Computed values

Formula; Space group; Method; Result
orthorhombic HfPt2Zn; Pmmn, #59; r2SCAN; "electrons per atom (filled shells, Hf 5d) 3.2; band centre from the Fermi level (filled shells, Hf 5d) -3.49 eV; electrons per atom (filled shells, Pt 5d) 9.0; band centre from the Fermi level (filled shells, Pt 5d) -3.98 eV; electrons per atom (filled shells, Zn 3d) 9.9; band centre from the Fermi level (filled shells, Zn 3d) -7.79 eV"
Y6AuC3; P21/m; r2SCAN; "electrons per atom (filled shells, Y 4d) 1.9; electrons per atom (filled shells, Au 5d) 9.6; band centre from the Fermi level (filled shells, Au 5d) -4.84 eV; electrons per atom (filled shells, C 2p) 3.4; band centre from the Fermi level (filled shells, C 2p) -1.99 eV"
monoclinic BaAlB4O8(OH)·H2O; C2/c, #15; r2SCAN; "electrons per atom (filled shells, Ba 5p) 5.9; band centre from the valence band top (filled shells, Ba 5p) -9.90 eV; electrons per atom (filled shells, Al 3p) 0.7; band centre from the valence band top (filled shells, Al 3p) -3.78 eV; electrons per atom (filled shells, H 1s) 0.4; band centre from the valence band top (filled shells, H 1s) -6.22 eV"
hexagonal Rb4Na2BiSb; P-6m2, #187; r2SCAN+rVV10; "electrons per atom (filled shells, Sb 5s) 1.8; band centre from the valence band top (filled shells, Sb 5s) -7.45 eV; electrons per atom (filled shells, Sb 5p) 4.7; band centre from the valence band top (filled shells, Sb 5p) -0.56 eV"
tetragonal SrCuGa2Al; I-4m2, #119; r2SCAN; "electrons per atom (filled shells, Al 3p) 2.3; band centre from the Fermi level (filled shells, Al 3p) -3.36 eV"
hexagonal CrFeIr; P-6m2, #187; r2SCAN; "electrons per atom (filled shells, Cr 3d) 5.0; band centre from the Fermi level (filled shells, Cr 3d) -2.83 eV; electrons per atom (filled shells, Fe 3d) 6.6; band centre from the Fermi level (filled shells, Fe 3d) -3.67 eV; electrons per atom (filled shells, Ir 5d) 8.0; band centre from the Fermi level (filled shells, Ir 5d) -3.78 eV"
MnNiRh4Ga2; P4/mmm; r2SCAN; "electrons per atom (filled shells, Mn 3d) 5.5; band centre from the Fermi level (filled shells, Mn 3d) -2.68 eV; electrons per atom (filled shells, Ni 3d) 8.6; band centre from the Fermi level (filled shells, Ni 3d) -2.60 eV; electrons per atom (filled shells, Rh 4d) 8.4; band centre from the Fermi level (filled shells, Rh 4d) -2.78 eV"
monoclinic PtTeCl2; P2_1/m, #11; r2SCAN+rVV10; "electrons per atom (filled shells, Pt 5d) 8.8; band centre from the valence band top (filled shells, Pt 5d) -2.57 eV; electrons per atom (filled shells, Te 5s) 1.9; band centre from the valence band top (filled shells, Te 5s) -10.97 eV; electrons per atom (filled shells, Te 5p) 3.5; band centre from the valence band top (filled shells, Te 5p) -3.62 eV"
orthorhombic FeGeAsO; Pmc2_1, #26; r2SCAN; "electrons per atom (filled shells, Fe 3d) 6.2; band centre from the Fermi level (filled shells, Fe 3d) -4.14 eV; electrons per atom (filled shells, Ge 4s) 1.6; band centre from the Fermi level (filled shells, Ge 4s) -6.80 eV; electrons per atom (filled shells, Ge 4p) 1.9; band centre from the Fermi level (filled shells, Ge 4p) -3.32 eV"
orthorhombic Y3Au2In2; Cmmm, #65; r2SCAN; "electrons per atom (filled shells, Y 4d) 2.1; band centre from the Fermi level (filled shells, Y 4d) -2.21 eV; electrons per atom (filled shells, Au 5d) 9.6; band centre from the Fermi level (filled shells, Au 5d) -5.15 eV; electrons per atom (filled shells, In 5s) 1.2; band centre from the Fermi level (filled shells, In 5s) -5.65 eV"
monoclinic CaPt3Ge2; C2/m, #12; r2SCAN; "electrons per atom (filled shells, Pt 5d) 9.0; band centre from the Fermi level (filled shells, Pt 5d) -3.75 eV; electrons per atom (filled shells, Ge 4s) 1.5; band centre from the Fermi level (filled shells, Ge 4s) -9.44 eV; electrons per atom (filled shells, Ge 4p) 3.0; band centre from the Fermi level (filled shells, Ge 4p) -4.15 eV"
monoclinic Ni2B (dinickel boride); C2/m, #12; r2SCAN; "electrons per atom (filled shells, Ni 3d) 8.8; band centre from the Fermi level (filled shells, Ni 3d) -2.34 eV; electrons per atom (filled shells, B 2p) 2.8; band centre from the Fermi level (filled shells, B 2p) -5.30 eV"
Y5AgTe4; I4/m; r2SCAN+rVV10; "electrons per atom (filled shells, Te 5p) 4.5; band centre from the Fermi level (filled shells, Te 5p) -4.27 eV"
monoclinic Er3CoSi3; C2/m, #12; r2SCAN; "electrons per atom (filled shells, Er 5d) 2.2; band centre from the Fermi level (filled shells, Er 5d) -2.43 eV; electrons per atom (filled shells, Co 3d) 7.9; band centre from the Fermi level (filled shells, Co 3d) -1.97 eV; electrons per atom (filled shells, Si 3p) 3.0; band centre from the Fermi level (filled shells, Si 3p) -3.01 eV"
BaSr2In; Immm; r2SCAN; "electrons per atom (filled shells, Ba 5p) 6.0; band centre from the Fermi level (filled shells, Ba 5p) -14.44 eV; electrons per atom (filled shells, In 5s) 1.8; band centre from the Fermi level (filled shells, In 5s) -5.00 eV; electrons per atom (filled shells, In 5p) 3.2; band centre from the Fermi level (filled shells, In 5p) -0.91 eV"
Ta5Sn2Si; I4/mcm; r2SCAN; "electrons per atom (filled shells, Si 3p) 2.9; band centre from the Fermi level (filled shells, Si 3p) -4.55 eV"
V2SiO4; Pnma; r2SCAN+U; "electrons per atom (filled shells, V 3d) 3.5; band centre from the valence band top (filled shells, V 3d) -1.22 eV; electrons per atom (filled shells, Si 3p) 0.9; band centre from the valence band top (filled shells, Si 3p) -7.54 eV; electrons per atom (filled shells, O 2p) 5.1; band centre from the valence band top (filled shells, O 2p) -6.00 eV"
Na3HfF7; Cm; r2SCAN; "electrons per atom (filled shells, Hf 5d) 1.4; band centre from the valence band top (filled shells, Hf 5d) -2.72 eV; electrons per atom (filled shells, F 2p) 5.7; band centre from the valence band top (filled shells, F 2p) -1.52 eV"
tetragonal Sc2Mg2PtAuZn2; P-4m2, #115; r2SCAN; "electrons per atom (filled shells, Zn 3d) 10; band centre from the Fermi level (filled shells, Zn 3d) -7.52 eV"
monoclinic YAg2SnSe4; P2/m, #10; r2SCAN; "electrons per atom (filled shells, Se 4p) 4.7; band centre from the Fermi level (filled shells, Se 4p) -3.03 eV"
cubic ordered Zr0.75Ti0.25N; Pm-3m, #221; r2SCAN; "electrons per atom (filled shells, Zr 4d) 2.4; band centre from the Fermi level (filled shells, Zr 4d) -4.46 eV; electrons per atom (filled shells, Ti 3d) 2.5; band centre from the Fermi level (filled shells, Ti 3d) -3.13 eV; electrons per atom (filled shells, N 2p) 4.2; band centre from the Fermi level (filled shells, N 2p) -5.27 eV"
monoclinic HfTa2Se4S2; Pm, #6; r2SCAN+rVV10; "electrons per atom (filled shells, Hf 5d) 2.7; electrons per atom (filled shells, Ta 5d) 3.8; electrons per atom (filled shells, Se 4p) 4.3; band centre from the Fermi level (filled shells, Se 4p) -2.99 eV; electrons per atom (filled shells, S 3p) 4.5; band centre from the Fermi level (filled shells, S 3p) -3.27 eV"
rhombohedral SrY2Ir9; R-3m, #166; r2SCAN; "electrons per atom (filled shells, Y 4d) 2.1; band centre from the Fermi level (filled shells, Y 4d) -2.74 eV; electrons per atom (filled shells, Ir 5d) 8.0; band centre from the Fermi level (filled shells, Ir 5d) -3.05 eV"
triclinic Li8Ta2O9; P-1, #2; r2SCAN; "electrons per atom (filled shells, Ta 5d) 2.4; band centre from the valence band top (filled shells, Ta 5d) -3.35 eV; electrons per atom (filled shells, O 2p) 5.1; band centre from the valence band top (filled shells, O 2p) -1.80 eV"
orthorhombic Y7S; Cmcm, #63; r2SCAN; "electrons per atom (filled shells, Y 4d) 2.1; band centre from the Fermi level (filled shells, Y 4d) -1.11 eV; electrons per atom (filled shells, S 3p) 4.7; band centre from the Fermi level (filled shells, S 3p) -5.26 eV"
trigonal CaIn6Sn2; P-3m1, #164; r2SCAN; "electrons per atom (filled shells, Sn 5p) 2.7; band centre from the Fermi level (filled shells, Sn 5p) -2.81 eV"
Sc2PtIn8; P4/mmm; r2SCAN; "electrons per atom (filled shells, Sc 3d) 2.0; band centre from the Fermi level (filled shells, Sc 3d) -1.87 eV; electrons per atom (filled shells, Pt 5d) 9.0; band centre from the Fermi level (filled shells, Pt 5d) -4.03 eV; electrons per atom (filled shells, In 5s) 1.1; band centre from the Fermi level (filled shells, In 5s) -5.94 eV"
monoclinic Sr2Np2O7; P2_1/m, #11; r2SCAN+U; "electrons per atom (filled shells, Np 6d) 1.6; band centre from the valence band top (filled shells, Np 6d) -4.26 eV; electrons per atom (filled shells, Np 5f) 3.6; band centre from the valence band top (filled shells, Np 5f) -1.93 eV; electrons per atom (filled shells, O 2p) 4.8; band centre from the valence band top (filled shells, O 2p) -3.38 eV"
LuInF6; Fm-3m; r2SCAN; "electrons per atom (filled shells, Lu 5d) 0.9; band centre from the valence band top (filled shells, Lu 5d) -2.46 eV; electrons per atom (filled shells, Lu 4f) 14; band centre from the valence band top (filled shells, Lu 4f) -0.29 eV; electrons per atom (filled shells, In 5s) 0.4; band centre from the valence band top (filled shells, In 5s) -4.93 eV"
tetragonal CsPO2N2H4; P4_32_12, #96; r2SCAN; "electrons per atom (filled shells, Cs 5p) 6.0; band centre from the valence band top (filled shells, Cs 5p) -6.36 eV; electrons per atom (filled shells, P 3p) 1.3; band centre from the valence band top (filled shells, P 3p) -5.37 eV; electrons per atom (filled shells, O 2p) 5.1; band centre from the valence band top (filled shells, O 2p) -2.08 eV"
cubic YCu2Al; Fm-3m, #225; r2SCAN; "electrons per atom (filled shells, Y 4d) 2.6; band centre from the Fermi level (filled shells, Y 4d) -2.36 eV; electrons per atom (filled shells, Cu 3d) 9.7; band centre from the Fermi level (filled shells, Cu 3d) -3.10 eV; electrons per atom (filled shells, Al 3p) 2.6; band centre from the Fermi level (filled shells, Al 3p) -2.49 eV"
tetragonal NiPdCuSn; I-4m2, #119; r2SCAN; "electrons per atom (filled shells, Sn 5s) 1.4; band centre from the Fermi level (filled shells, Sn 5s) -8.57 eV; electrons per atom (filled shells, Sn 5p) 3.0; band centre from the Fermi level (filled shells, Sn 5p) -4.35 eV"